First-principles data

| Crystal | Symmetry | Case | Theory | Remark | Result |
|---|---|---|---|---|---|
| Sc5IrIn4 | P4/mmm | - | MACE-MPA-0 (machine-learned potential) | - | modulus of rigidity (Hill average) 35.97 GPa; VRH Young's modulus 92.29 GPa; second-order elastic constant C11 111.5 GPa; second-order elastic constant C12 38.12 GPa; second-order elastic constant C13 62.11 GPa; second-order elastic constant C33 89.65 GPa |
| HfPdS6Zr | #1 | - | hybrid DFT (HSE06) | doubtful: it includes the strain energy of another functional's geometry | mixing enthalpy with respect to P-1 Zr2PdS6 and P-1 Hf2PdS6 -0.718 meV/atom |
| PdSnZr | #62 | (010) surface plane, 9.0 Å film | vdW-DF3-opt2 | - | work function Φ 4.59 eV |
| BaAu2SnSb | I-4m2 | (100) surface, 4.7 Å film | r²SCAN+D3(BJ)-ATM | - | surface energy per unit area 0.69 J m⁻² |
| AlIn2P3 | #8 | (010) surface plane, 18.3 Å film | TASK | - | E_vac − E_CBM 3.68 eV |
| AuBa2Se | #63 | (100) surface plane, 11.3 Å film | DFT (r2SCAN) | - | average nearest-neighbor distance 3.172 angstrom; distance between the top and bottom atomic planes of the slab 9.020 angstrom; shortest nearest-neighbor distance 3.093 angstrom |
| AsBiSr2Zn | #36 | - | PET-OMat-S+D3(BJ) (machine-learned potential) | - | modulus of rigidity (Hill average) 25.66 GPa; VRH Young's modulus 62.36 GPa; Poisson's ratio νH in the Hill approximation 0.215; polycrystalline longitudinal elastic wave velocity vl 3.496 km s⁻¹; isotropic aggregate VS 2.107 km s⁻¹; elastic Debye temperature θD 222.9 K |
| Al2GeNi9 | #123 | neutral missing Ge atom, 48-atom cell, from the pure elements | DFT (PBEsol) | - | ΔEf 3.42 eV |
| BeTlBr3 | C2/m | - | hybrid DFT (HSE06) | - | calculated electronic band gap 4.61 eV |
| Au3Sc4Sn | #166 | - | HSEsol | - | D(E) averaged from about 0.4 eV below to about 0.4 eV above EF 0.444 states/eV per atom |
| CaIn2Ni2 | #139 | (100) surface plane, 6.5 Å film | HISS | - | calculated electronic band gap 0.00 eV |
| K2NiF4-type potassium tetrafluorocobaltate(II) | - | (001) surface plane, 6.5 Å film | DFT (r2SCAN) | - | work function Φ 2.56 eV |
| Ta2Zr | #227 | - | DFT (PBEsol) | - | D(E) averaged from about 0.4 eV below to about 0.4 eV above EF 1.709 states/eV per atom |
| NOSc2 | #166 | neutral missing Sc atom, 28-atom cell, from the pure elements | AM05 | doubtful: it includes the strain energy of another functional's geometry | ΔEf 2.99 eV |
| CoCrFeGa | #216 | (110) surface plane, 6.0 Å film | DFT (PBEsol) | doubtful | surface energy per unit area 2.40 J m⁻² |
| CRh2RuY | #65 | substitutional Ag on the Rh site, 1 in 12 | hybrid DFT (HSE06) | doubtful: it includes the strain energy of another functional's geometry | substitutional energy 1.74 eV |